Calculated properties

1. AlLaO4Sr [I4mm, tetragonal], N substituting for O (N(O)) (site 2 of 3), 1 out of 20: vdW-DF-C09 computed maximum bandgap in the neighbourhood of the Fermi energy 2.266 eV, computed HOMO-LUMO gap 0.000 eV